Calculated properties

| Crystal | Space group | Functional | Reflectance (450 nm) [%] | Reflectance (550 nm) [%] | Reflectance (633 nm) [%] | Reflectance (650 nm) [%] |
|---|---|---|---|---|---|---|
| KN$_2$H$_6$S | C2/c | r2SCAN+rVV10 | 9 | 23 | 34 | 34 |
| Y3P2Se | Immm | DFT (r2SCAN) | 30 | 26 | 22 | 20 |
| AlPtFeHf | F$\bar{4}$3m | DFT (r2SCAN) | 46 | 41 | 41 | 41 |
| YSc3 | P63/mmc | DFT (r2SCAN) | 58 | 54 | 53 | 52 |